Cs2 H1 Sb1 Sn1 [P21/m, #11] by r2SCAN+rVV10 → energy separation between the two highest valence bands 0.41 eV
Cl5 Cs1 Cu1 La1 [C2/c, #15] by r2SCAN+rVV10 → energy separation between the two highest valence bands 0.00 eV
K2PtBr6 [C2/m] by r2SCAN+rVV10 → energy separation between the two highest valence bands 0.01 eV
H10 N2 O6 P2 [Pccn, #56] by r2SCAN+rVV10 → energy separation between the two highest valence bands 0.00 eV
Ca3 Ga1 Na3 P4 [P63mc, #186] by r2SCAN → energy separation between the two highest valence bands 0.22 eV
Cd1 Cs1 Er1 Te3 [Cmcm, #63] by r2SCAN+rVV10 → energy separation between the two highest valence bands 0.06 eV
In1 Np1 O6 Rb2 [Fm-3m, #225] by r2SCAN → energy separation between the two highest valence bands 0.00 eV
Tl2MgTe2 [Ibam] by r2SCAN+rVV10 → energy separation between the two highest valence bands 0.06 eV
Dy3 Hf1 Rb3 S8 [R-3m, #166] by r2SCAN+rVV10 → energy separation between the two highest valence bands 0.00 eV
KTb(C2O4)(SO4)·H2O [P21/c, #14] by r2SCAN+rVV10 → energy separation between the two highest valence bands 0.00 eV
C7H8O2S [P21/c] by r2SCAN+rVV10 → energy separation between the two highest valence bands 0.00 eV
Cl6 Li1 Na2 Sb1 [R3, #146] by r2SCAN+rVV10 → energy separation between the two highest valence bands 1.24 eV
Au1 In1 S2 [I-42m, #121] by r2SCAN+rVV10 → energy separation between the two highest valence bands 0.44 eV
CsZnF3 [P63/mmc] by r2SCAN → energy separation between the two highest valence bands 0.00 eV
K3 Na1 O6 Pt2 [C2/m, #12] by r2SCAN → energy separation between the two highest valence bands 0.26 eV
Ag1 Ca1 La1 S3 [Cmcm, #63] by r2SCAN → energy separation between the two highest valence bands 0.04 eV
YH3 [P63cm] by r2SCAN → energy separation between the two highest valence bands 1.66 eV
Cl3 I4 Nb3 S1 [P3m1, #156] by r2SCAN+rVV10 → energy separation between the two highest valence bands 0.00 eV
Ca5Bi3F [I4/mcm] by r2SCAN+rVV10 → energy separation between the two highest valence bands 0.00 eV
SrTa4O11 [P6322] by r2SCAN → energy separation between the two highest valence bands 0.00 eV
Cd3 F2 O2 [P21/c, #14] by r2SCAN → energy separation between the two highest valence bands 0.00 eV
Mg1 Pt2 Sb2 Ti1 [I-42d, #122] by r2SCAN → energy separation between the two highest valence bands 0.09 eV
B2 Cl8 Sr1 [C2/c, #15] by r2SCAN+rVV10 → energy separation between the two highest valence bands 0.00 eV
Bi1 P2 S7 Tl2 [C2/c, #15] by r2SCAN+rVV10 → energy separation between the two highest valence bands 0.00 eV